compound & space group & functional & result \\
\hline
ZrNF & P21/c & HSE06 & calculated energy band gap 3.3 eV \\
Ni3N & P6322 & PBEsol with the coupling to phonons & Sommerfeld coefficient 7.37 mJ/(mol K²) \\